compound & symmetry & case & method & result \\
\hline
infinite-layer SrCuO2 & P4/mmm & - & LAK & mean density of states in a window of roughly ±0.2 eV centred on E$_F$ 0.183 states/eV per atom; average electron speed at the Fermi level 6.664 10⁵ m/s \\
Ti5WRu4 & P4/mmm & at 2 GPa & WC & mean density of states in a window of roughly ±0.2 eV centred on E$_F$ 0.465 states/eV per atom \\
FeInSi2 & Cmcm & - & r2SCAN-L & mean density of states in a window of roughly ±0.2 eV centred on E$_F$ 0.425 states/eV per atom \\
SbSe & Imm2 & -4.5% biaxial strain in the (010) plane, other dimensions held & TM & mean density of states in a window of roughly ±0.2 eV centred on E$_F$ 0.121 states/eV per atom \\
Ni$_4$In$_3$Sn$_2$Sb & P3m1 & -2.4% biaxial strain in the (0001) plane & DFT-PBEsol & mean density of states in a window of roughly ±0.2 eV centred on E$_F$ 0.362 states/eV per atom; elastic strain energy 10.22 meV/atom; avg. in-plane stress (+ = tension) -3.757 GPa \\
CuNi$_3$Au$_3$In$_3$ & P3m1 & - & vdW-DF-C09 & mean density of states in a window of roughly ±0.2 eV centred on E$_F$ 0.484 states/eV per atom \\
Al$_5$RhPt$_2$ & P3m1 & - & r2SCAN-L & mean density of states in a window of roughly ±0.2 eV centred on E$_F$ 0.425 states/eV per atom \\
BaCu$_2$O$_3$ & Cmmm & - & GAM & mean density of states in a window of roughly ±0.2 eV centred on E$_F$ 0.321 states/eV per atom \\
Cd$_2$Ga$_3$AlIn$_2$ & C2/m & - & DFT-PBEsol & mean density of states in a window of roughly ±0.2 eV centred on E$_F$ 0.379 states/eV per atom \\
Ti$_5$Ni$_3$ & P4/mmm & +2.4% biaxial strain in the (001) plane, other dimensions held & MS0 & mean density of states in a window of roughly ±0.2 eV centred on E$_F$ 0.945 states/eV per atom \\
Nb$_3$Co$_2$Mo$_2$ & R$\bar{3}$m & - & BEEF-vdW & mean density of states in a window of roughly ±0.2 eV centred on E$_F$ 1.040 states/eV per atom; spin polarization P close to the Fermi level 4.68 %; highest spin magnetic moment among all atomic sites 1.415 μ_B \\
Nb$_2$CSe$_2$ & R$\bar{3}$m & - & vdW-DF-cx & mean density of states in a window of roughly ±0.2 eV centred on E$_F$ 0.227 states/eV per atom \\